compound, case, functional, remark, result
"Mo (110), bare", "reaction C5H9O* → C4H9* + CO* at a full inhibitor layer of pivalic acid (bound by tBuCOOH → C5H9O* + O* + ½ H2; 2.6 per nm²), 1.54 nm² cell", transition-state theory on rev-vdW-DF2//r²SCAN+rVV10, r2SCAN+rVV10 missed its lab check on layers' densities and losses; the products may lie far above their lowest places; with estimated vibrations, log10 of the reverse rate constant in s⁻¹ (250 °C) 12.1
TiN(100) (clean surface), "reaction Ru(EtCp)(NC4H4) → C11H12NRu* + H* (by C-H scission, on the surface's metal atoms; Ru(EtCp)(NC4H4) = (ethylcyclopentadienyl)(pyrrolyl)ruthenium) at a full inhibitor layer of bis(dimethylamino)dimethylsilane (bound by SiMe2(NMe2)2 → SiC4H12N* + C2H6N*; 1.1 per nm²), less one molecule per cell,, 1.78 nm² cell", optB88-vdW//r²SCAN+rVV10, not checked against measurements; its electronic state is in doubt, reaction energy (from the separated reactants to the adsorbed products) -2.45 eV
a-HfO2 (6.7 OH/nm²), "GaCl3 adsorbed on a full inhibitor layer of aniline (bound by aniline + OH* → C6H6N* + H2O; 4.2 per nm²), less one molecule per cell,, 1.19 nm² cell, gas at 10 Pa", transition-state theory on rev-vdW-DF2//r²SCAN+rVV10, not checked against measurements; one patch of a glass that a learned potential made; with estimated vibrations, "log10 of the equilibrium fractional coverage by the intact molecule, ignoring reactions (250 °C) -4.0"
hydroxylated rutile SnO2(110) (4.7 terminal and 4.7 bridging OH per nm²), "tetrakis(dimethylamido)hafnium adsorbed, 1.29 nm² cell", rev-vdW-DF2//r²SCAN+rVV10, "not checked against measurements; a lower, reacted state exists; an electron probably moves on adsorption; sensitive to the slab's thickness", molecular adsorption energy (negative if bound) -1.30 eV
a-Al2O3 (7.2 OH/nm²), "MoCl5 adsorbed on a full inhibitor layer of octylphosphonic acid (bound by OctPO3H2 → OctPO3H2*; 4.5 per nm²), less one molecule per cell,, 1.11 nm² cell", transition-state theory on rev-vdW-DF2//r²SCAN+rVV10, not checked against measurements; one patch of a glass that a learned potential made; the reference layer relaxed to a lower form; the slab has a lower form; with estimated vibrations, Arrhenius activation energy of molecular desorption (400 °C) 0.77 eV; log10 of the rate constant of molecular desorption in s⁻¹ (250 °C) 9.1; log10 of the rate constant of molecular desorption in s⁻¹ (400 °C) 10.8; log10 of the rate constant of molecular desorption in s⁻¹ (550 °C) 11.8
"native cobalt oxide, modelled as wurtzite CoO(0001) with 5.7 bridging OH/nm²", "reaction MoO2Cl2 → MoO2Cl* + Cl* at a full inhibitor layer of acetylacetone (enol) (bound by Hacac + OH* → C5H7O2* + H2O; 2.8 per nm²), 1.40 nm² cell", HSE06-D3(BJ)//r²SCAN+rVV10, "not checked against measurements; a lower path may exist; from a constrained structure, not a true saddle; its electronic state is in doubt; the top may be a constrained point on the way into the layer", "transition-state energy (relative to the separated reactants) -0.11 eV; shift of the transition-state energy by the inhibitor (inhibited less uninhibited surface, each at its best site) 2.46 eV"
"Si(100)-(2×1), with one Cl on each dimer atom", "reaction Mo(PhEt)2 → Mo(PhEt)* + PhEt (Mo(PhEt)2 = bis(ethylbenzene)molybdenum), 1.18 nm² cell", r²SCAN+rVV10, not checked against measurements; a structure isn't fully relaxed, reaction energy (from the separated reactants to the separated products) 1.03 eV
bare Cu(111), "dicarbonyl(cyclopentadienyl)(ethyl)ruthenium adsorbed on a full inhibitor layer of butanethiol (bound by BuSH → C4H9S* + ½ H2; 6.1 per nm²), less one molecule per cell,, 1.48 nm² cell, gas at 10 Pa", transition-state theory on rev-vdW-DF2//r²SCAN+rVV10, not checked against measurements; with estimated vibrations, "log10 of the equilibrium fractional coverage by the intact molecule, ignoring reactions (250 °C) -10.4"
amorphous SiO2 with 4.1 OH per nm², "dicobalt hexacarbonyl tert-butylacetylene adsorbed on a full inhibitor layer of (dimethylamino)trimethylsilane (bound by SiMe3(NMe2) + H* → SiC3H9* + C2H7N; 2.8 per nm²), 1.45 nm² cell", HSE06-D3(BJ)//r²SCAN+rVV10, not checked against measurements; one patch of a glass that a learned potential made; the slab has a lower form, molecular adsorption energy (negative if bound) -0.67 eV
"W (110), bare", "reaction W(CO)6 → W(CO)5* + CO* at a full inhibitor layer of aniline (bound by aniline → C6H6N* + ½ H2; 2.7 per nm²), less one molecule per cell,, 1.48 nm² cell", r²SCAN+rVV10, not checked against measurements; other bonds change too, reaction energy (from the separated reactants to the adsorbed products) -4.31 eV
bare NiAl(110), "reaction Ru(EtCp)2 → C14H17Ru* + H* (by C-H scission; Ru(EtCp)2 = bis(ethylcyclopentadienyl)ruthenium), 0.92 nm² cell", r²SCAN+rVV10, not checked against measurements, reaction energy (from the separated reactants to the adsorbed products) -0.47 eV
OH-terminated amorphous Ta2O5 (4.7 OH per nm²) carrying O-Ru(C5H5)* formed via O-H* + RuCp2 → O-Ru(C5H5)* + CpH, "reaction Ru(C5H5)* + H2 → RuH(C5H5)* + H* (with that H on an atom that held the fragment), 1.27 nm² cell, gas at 10 Pa", transition-state theory on r²SCAN+rVV10, not checked against measurements; one patch of a glass that a learned potential made; the slab has a lower form, log10 of the reverse rate constant in s⁻¹ (250 °C) 6.4
amorphous WO3 with 4.1 OH per nm² (a model of tungsten's native oxide), "reaction O-H* + MoO2Cl2 → O-MoO2Cl* + HCl at a full inhibitor layer of 3-hexyne (bound by hexyne + H* → C6H11*; 2.7 per nm²), 1.46 nm² cell, gas at 10 Pa", transition-state theory on r²SCAN+rVV10, "not checked against measurements; from a constrained structure, not a true saddle; one patch of a glass that a learned potential made; with estimated vibrations", Arrhenius activation energy of the reaction from the adsorbed state (400 °C) 1.42 eV; log10 of the prefactor of the reaction from the adsorbed state in s⁻¹ (400 °C) 11.8; log10 of the rate constant of the reaction from the adsorbed state in s⁻¹ (400 °C) 1.2; log10 of the reverse rate constant in s⁻¹ (400 °C) 9.3; log10 of the reaction probability per collision (400 °C) -12.5
bare Ru(0001), "reaction Ru(EtCp)2 → C14H17Ru* + H* (by C-H scission; Ru(EtCp)2 = bis(ethylcyclopentadienyl)ruthenium) at a full inhibitor layer of octylphosphonic acid (bound by OctPO3H2 → PC8H18O3* + ½ H2; 5.7 per nm²), 1.57 nm² cell", r²SCAN+rVV10, "not checked against measurements; a structure isn't fully relaxed; a surface atom is drawn up, over an unknown barrier; from a constrained structure, not a true saddle", "transition-state energy (relative to the separated reactants) 12.02 eV; activation barrier (from the adsorbed state) 12.49 eV; shift of the transition-state energy by the inhibitor (inhibited less uninhibited surface, each at its best site) 14.31 eV"
Si0.5Ge0.5(100)-(2×1):H (1 H per dimer atom), "reaction Si-H* + MoCl5 → Si-Cl* + MoHCl4, 1.22 nm² cell", HSE06-D3(BJ)//r²SCAN+rVV10, r2SCAN+rVV10 missed its lab check on barriers; one random arrangement of the alloy; the saddle may be that of another motion, activation barrier (from the adsorbed state) 0.62 eV; transition-state energy (relative to the separated reactants) -0.45 eV
"amorphous Si3N4, surface groups: 4.3 NH2/nm² + 4.3 NH/nm²", "reaction N-H* + Ru(EtCp)2 → N-Ru(EtCp)* + EtCpH (Ru(EtCp)2 = bis(ethylcyclopentadienyl)ruthenium) at a full inhibitor layer of 1,2-ethanedithiol (bound by ethanedithiol + NH2* → C2H5S2* + NH3; 3.4 per nm²), 1.16 nm² cell", rev-vdW-DF2//r²SCAN+rVV10, not checked against measurements; its edge-sharing tetrahedra may be unusually reactive; one patch of a glass that a learned potential made; the reference layer relaxed to a lower form; the slab has a lower form, reaction energy (from the separated reactants to the adsorbed products) 2.07 eV
"amorphous MoO3 with 4.1 OH per nm² (a model of molybdenum's native oxide), carrying the product of MoOCl4 → MoOCl3* + Cl*", "H2 adsorbed, 1.46 nm² cell, gas at 10 Pa", transition-state theory on r²SCAN+rVV10, not checked against measurements; one patch of a glass that a learned potential made; the precursor's own reaction is doubtful, "log10 of the equilibrium fractional coverage by the intact molecule, ignoring reactions (250 °C) -6.7"
"clean c-TaN(100), distorted", "reaction Hf(OiPr)4 → Hf(OiPr)3* + OiPr* (Hf(OiPr)4 = tetraisopropoxohafnium), 1.54 nm² cell", RPBE//r²SCAN+rVV10, r2SCAN+rVV10 missed its lab check on barriers; a structure isn't fully relaxed; its electronic state is in doubt; the ideal slab's distortion is peculiar to this cell, activation barrier (from the adsorbed state) 1.35 eV; transition-state energy (relative to the separated reactants) 0.78 eV
"bare Ru(0001) versus hydroxylated monoclinic HfO2(-111), with 2.3 terminal OH and 2.3 bridging OH per nm²", "initial uptake of tricarbonyl(2,3-dimethylbutadiene)ruthenium with no inhibitor, precursor at 10 Pa", transition-state theory on rev-vdW-DF2//r²SCAN+rVV10 (no better than guessing on published processes), "this method missed its lab check on sticking probabilities; first steps on ideal surfaces, not a film's selectivity; the limits are for a further step that takes 1 s or no time; this approach missed its lab check on selectivity; uptake on Ru(0001) may be too high", lower limit of log10 of the uptake rate on Ru(0001) over that on crystalline HfO2 (150 °C) 7.3; lower limit of log10 of the uptake rate on Ru(0001) over that on crystalline HfO2 (250 °C) 7.3; lower limit of log10 of the uptake rate on Ru(0001) over that on crystalline HfO2 (350 °C) 7.2; upper limit of log10 of the uptake rate on Ru(0001) over that on crystalline HfO2 (150 °C) 13.9; upper limit of log10 of the uptake rate on Ru(0001) over that on crystalline HfO2 (250 °C) 13.0; upper limit of log10 of the uptake rate on Ru(0001) over that on crystalline HfO2 (350 °C) 11.8